DFT results

optB88-vdW//rev-vdW-DF2 gives *Al(CH3)3 + *IrF6 → *Al(CH3)3F + *IrF5 on the mixed Al/Ir-terminated IrAl(110) surface (remark: this method puts whole depositions too far uphill; a bond is so stretched that an adsorbate may be little more than its pieces; the surface itself rearranges) a reaction energy relative to isolated adsorbed species, without coadsorbate interactions of -2.69 eV.

RPBE//rev-vdW-DF2 predicts that cyclo[C(CHCH2)CHCHCHCH](ads) → cyclo[C(CHCH)CHCHCHCH](ads) + H(ads) over Al-terminated RuAl (100) (remark: not checked against measurements) has a reaction energy relative to isolated adsorbed species, without coadsorbate interactions of 0.60 eV.

r²SCAN+rVV10//rev-vdW-DF2 predicts that the decomposition of surface-bound MoOCl to surface-bound MoCl and oxygen adatom on Mo(321) (remark: this method puts whole depositions too far uphill) has a reaction energy relative to isolated adsorbed species, without coadsorbate interactions of -0.25 eV.

optB88-vdW//rev-vdW-DF2 gives the decomposition of surface-bound HCOO to surface-bound CO2 and hydrogen adatom on Ir(211) (remark: not checked against measurements) a reaction energy relative to isolated adsorbed species, without coadsorbate interactions of 0.23 eV.

RPBE//rev-vdW-DF2 predicts that Cl atom transfer from adsorbed SiBrCl2 to the Si-terminated (112) surface of tetragonal WSi2, leaving SiBrCl* (remark: not checked against measurements) has a reaction energy relative to isolated adsorbed species, without coadsorbate interactions of -0.23 eV.

r²SCAN+rVV10//rev-vdW-DF2 predicts that Si transfer from adsorbed SiCH2CHCH2 to the Co/Si-terminated CoSi(100) surface to give CH2CHCH2* and Si* (remark: not checked against measurements; the slab's lower magnetic state isn't used) has a reaction energy relative to isolated adsorbed species, without coadsorbate interactions of 0.02 eV.

rev-vdW-DF2//r²SCAN+rVV10 gives the reaction SiMe3Cl → SiMe3* + Cl* (dissociative adsorption) on unpassivated TiN(100) surface (1.16 nm² cell) (remark: not checked against measurements) a reaction energy relative to the separated reactants of -0.65 eV and a reaction energy ΔE, separated reactants → product, at the most favorable site found of -1.11 eV.

optB88-vdW//rev-vdW-DF2 gives the elementary step Ta(NH3)F5* → Ta(NH2)(HF)F4* on the N termination of ε-TaN(10-11) (remark: this method puts whole depositions too far uphill) a reaction energy relative to isolated adsorbed species, without coadsorbate interactions of 1.14 eV.

r²SCAN+rVV10//rev-vdW-DF2 gives NH* + O* → OH* + N* on an Al/Sc-terminated Al3Sc(111) slab (remark: not checked against measurements) a reaction energy relative to isolated adsorbed species, without coadsorbate interactions of 1.64 eV.

r²SCAN+rVV10//rev-vdW-DF2 gives surface decomposition of CH2NH* to CHNH* + H* on the Si termination of NbSi2(10-12) (remark: not checked against measurements) a reaction energy relative to isolated adsorbed species, without coadsorbate interactions of -0.05 eV.

RPBE//rev-vdW-DF2 gives the reaction CH2* → CH* + H* on Si-terminated PtSi(011) (axes b < a < c) (remark: not checked against measurements; the surface itself rearranges) a reaction energy relative to isolated adsorbed species, without coadsorbate interactions of 0.46 eV.

RPBE//rev-vdW-DF2 gives the reaction NiCp(NO)* + H* → Ni(NO)* + CpH* on Al/Ni-terminated NiAl(110) (remark: this method puts whole depositions too far uphill) a reaction energy relative to isolated adsorbed species, without coadsorbate interactions of 1.11 eV.

rev-vdW-DF2 predicts that the reaction Al(N(CH3)2)2F* → Al(N(CH3)2)2* + F* on Al-terminated γ-TiAl(110) (remark: this method puts whole depositions too far uphill) has a reaction energy relative to isolated adsorbed species, without coadsorbate interactions of 0.48 eV.

optB88-vdW//rev-vdW-DF2 predicts that the reaction CoHCl* → CoCl* + H* on Co(0001) (remark: this method puts whole depositions too far uphill) has a reaction energy relative to isolated adsorbed species, without coadsorbate interactions of -0.04 eV.

r²SCAN+rVV10 gives the etch step (*N)2SiF2 + HCl(g) → (*N)SiClF2 + *NH (HCl breaking the Si-N back bond; once the site has reacted with 1 HF) on a-Si3N4 slab carrying 4.3 F and 4.3 NH per nm² of surface (at the Si that starts bonded to F at 1.58, F at 1.58, N at 1.72 and N at 1.74 Å, whose 1.72 Å bond breaks, 1.16 nm² cell) (remark: not checked against measurements; its edge-sharing tetrahedra may be unusually reactive; one patch of a glass that a learned potential made; one site of one small amorphous model; the surface is metastable, as it has a lower form) a reaction energy from separated reactants to product of -0.31 eV.

optB88-vdW//rev-vdW-DF2 predicts that the reaction SiBr2N(CH3)2* → SiBrN(CH3)2* + Br* on Si-terminated TaSi2(10-12) (remark: not checked against measurements) has a reaction energy relative to isolated adsorbed species, without coadsorbate interactions of -0.29 eV.

RPBE//rev-vdW-DF2 predicts that the reaction cyclo[CH(Si)CHCHCHCH]* → (Cp)* + Si* on Si-terminated hexagonal MoSi2(10-11) (remark: not checked against measurements) has a reaction energy relative to isolated adsorbed species, without coadsorbate interactions of 0.52 eV.

rev-vdW-DF2//r²SCAN+rVV10 gives the etch step *RuCl3 + *Cl → RuCl4(g) (the Ru is an adatom, and takes Cl from the terrace) on Ru(0001) with 1.0×10¹⁴ cm⁻² Cl adsorbed on the terrace (1.01 nm² cell) (remark: not checked against measurements; a structure isn't fully relaxed; the initial surface has a lower form; the open-shell product is less sure) an overall reaction energy to the desorbed products of 6.19 eV.

r²SCAN+rVV10//rev-vdW-DF2 predicts that the reaction SiClN(C(CH3)(NCH(CH3)2))(CH(CH3)2)* → SiN(C(CH3)(NCH(CH3)2))(CH(CH3)2)* + Cl* on Ni/Si-terminated NiSi(111) (remark: not checked against measurements; the surface itself rearranges) has a reaction energy relative to isolated adsorbed species, without coadsorbate interactions of -1.03 eV.

RPBE//rev-vdW-DF2 gives the reaction CH3NC(CH3)NCH* → CH3NC(CH3)NC* + H* on Al/Rh-terminated RhAl(110) (remark: not checked against measurements) a reaction energy relative to isolated adsorbed species, without coadsorbate interactions of -0.27 eV.

ωB97M-V//r²SCAN+rVV10 gives the reaction O-H* + BuCHCH2 → O-(BuCHCH2·H)* (BuCHCH2 = 1-hexene) on methylated amorphous SiO2 (a model of SiOCH), with 2.8 Si-CH3 and 1.4 OH per nm² (1.45 nm² cell) (remark: not checked against measurements; one patch of a glass that a learned potential made; the slab may have a lower form) an energy change of reaction from isolated reactants to adsorbed products of -1.18 eV.

optB88-vdW//r²SCAN+rVV10 gives the reaction Zr(NMe2)4 → C8H23N4Zr* + H* (by C-H scission; Zr(NMe2)4 = tetrakis(dimethylamido)zirconium) at a full inhibitor layer of acetylacetone (enol) (bound by Hacac → C5H7O2* + ½ H2; 2.7 per nm²) on W(110) (clean surface) (1.48 nm² cell) (remark: not checked against measurements; a product has no bond to the surface, and might desorb) an energy change of reaction from isolated reactants to adsorbed products of 0.27 eV.

r²SCAN+rVV10//rev-vdW-DF2 gives the surface step RhCl(CO)2* + B* → Rh(CO)2* + BCl* on the (211) face of rhodium (remark: this method puts whole depositions too far uphill; the slab's lower magnetic state isn't used) a reaction energy relative to isolated adsorbed species, without coadsorbate interactions of 0.16 eV.

HSE06-D3(BJ)//r²SCAN+rVV10 with a ωB97M-V cluster correction gives the reaction H(g) + H* → H2(g) (abstraction by a radical) at a surface Ge atom on H-covered Ge(110) (1.36 nm² cell) (remark: not checked against measurements) a ΔE_rxn from the separated reactants to the separated products of -1.44 eV, an energy of the adsorbed products relative to the separated reactants, before desorption of -1.48 eV and a product desorption energy of 0.04 eV.

rev-vdW-DF2 predicts that CH3CHCH* → CH2CHCH* + H* on the Si-terminated C54-TiSi2(111) surface (remark: not checked against measurements) has a reaction energy relative to isolated adsorbed species, without coadsorbate interactions of 0.12 eV.

r²SCAN+rVV10 predicts that the reaction Bi (adatom) + P (top layer) → Bi (top layer) + P (adatom) (an adatom's exchange into the top layer) on adsorbate-free InP(110) (1.47 nm² cell) (remark: not checked against measurements) has an energy of reaction of 0.61 eV.

rev-vdW-DF2//r²SCAN+rVV10 gives the reaction BuSH → C4H9S* + H* (by C-H scission; BuSH = butanethiol) on bare TiC(100) (1.21 nm² cell) (remark: not checked against measurements) an energy change of reaction from isolated reactants to adsorbed products of 0.14 eV.

rev-vdW-DF2 predicts that the reaction Mo(N(CH3)2)(NH3)* → Mo(N(CH3)2)* + NH3* on Mo/N-terminated β-Mo2N(001) (remark: this method puts whole depositions too far uphill; the program warned about an electronic state) has a reaction energy relative to isolated adsorbed species, without coadsorbate interactions of 0.07 eV.

rev-vdW-DF2//r²SCAN+rVV10 gives the reaction H* + H* → H2(g) (recombinative desorption) at two neighbouring atoms of a step's edge (Si-H and Si-H) on step-and-terrace 4H-SiC(000-1) surface, H-covered, with a step height of one bilayer (2.62 nm² cell) (remark: not checked against measurements; a structure isn't fully relaxed; its electronic state is in doubt) a reaction energy ΔEr to the isolated products of 3.07 eV and a product desorption energy of 0.06 eV.

rev-vdW-DF2//r²SCAN+rVV10 gives the reaction [C5H7O2]* + MoCl5 → Cl* + [C5H7O2]MoCl4* at a full inhibitor layer of acetylacetone (enol) (bound by Hacac + OH* → C5H7O2* + H2O; 2.8 per nm²) on OH-covered wurtzite CoO(0001) (5.7 bridging OH/nm²) as a model for the native oxide on Co (1.40 nm² cell) (remark: not checked against measurements; this method nearly closes the oxide's gap) an energy change of reaction from isolated reactants to adsorbed products of -1.74 eV.

optB88-vdW//r²SCAN+rVV10 gives the reaction C4H10N* + H2O → BuNH2 + OH* at a full inhibitor layer of butylamine (bound by BuNH2 + OH* → C4H10N* + H2O; 4.2 per nm²) on amorphous HfO2 with 6.7 OH per 100 Å² of surface (1.19 nm² cell) (remark: r2SCAN+rVV10 missed its lab check on layers' densities and losses; one patch of a glass that a learned potential made) an energy change of reaction from isolated reactants to adsorbed products of -0.72 eV, a ΔE_rxn (separated reactants → separated products) of 0.03 eV and a by-product desorption energy of 0.75 eV.

optB88-vdW//r²SCAN+rVV10 gives the reaction O-[C3H9Si]* + AlMe2(OiPr) → O-AlMe(OiPr)* + [C3H9Si]Me (AlMe2(OiPr) = isopropoxodimethylaluminium) at a full inhibitor layer of (dimethylamino)trimethylsilane (bound by SiMe3(NMe2) + H* → SiC3H9* + C2H7N; 2.7 per nm²), less one molecule per cell, on amorphous Al2O3 with 7.2 OH per nm² (1.11 nm² cell) (remark: not checked against measurements; one patch of a glass that a learned potential made; the slab has a lower form) an energy change of reaction from isolated reactants to adsorbed products of -1.32 eV and a ΔE_rxn (separated reactants → separated products) of -0.66 eV.